Simulation summary

We ran HSE on chalcopyrite cadmium silicon arsenide (space group I4̄2d) (+2% axial strain in the [001] direction) and found that its average lateral strain is -0.679 %. When ditantalum nitride (space group P3̄1m) (+2.4% axial strain in the [11̄00] direction) is calculated with r²SCAN, the average lateral strain is -0.644 %. We ran HSE on wurtzite BeO (space group P63mc) (-3.6% uniaxial strain along [1-100]) and found that its average lateral strain is 0.744 %. We ran HSE on AlGeTaO₆ (space group P4₂nm) (+3% axial strain in the [001] direction) and found that its average lateral strain is -0.899 %. When gray arsenic (space group R3̄m) (+4.5% axial strain in the [112̄0] direction) is calculated with r²SCAN+D3(BJ), the average lateral strain is -1.750 %. When Sc₂TiZnN (space group P4/mmm) (-4.5% axial strain in the [001] direction) is calculated with r²SCAN, the average lateral strain is 1.081 %. When VMo₂TaSe₈ (space group P3m1) (+1.5% axial strain in the [112̄0] direction) is calculated with r²SCAN+rVV10, the average lateral strain is -0.333 %. When Zr₇C₃N₄ (space group R3̄m) (-1% axial strain in the [112̄0] direction) is calculated with r²SCAN, the average lateral strain is 0.215 %. When magnesium cyanamide (space group R3̄m) (-3% axial strain in the [0001] direction) is calculated with HSE, the average lateral strain is 1.017 %. We ran r²SCAN on Cd7HgS7Se (space group R3m) (-1% uniaxial strain along [0001]) and found that its average lateral strain is 0.318 %. We ran r²SCAN on In₄SnSe₈ (space group R3m) (+3% axial strain in the [11̄00] direction) and found that its average lateral strain is -0.968 %. We ran GGA-PBEsol on Cd₃Dy (space group I4/mmm) (+2.4% axial strain in the [110] direction) and found that its average lateral strain is -0.873 %.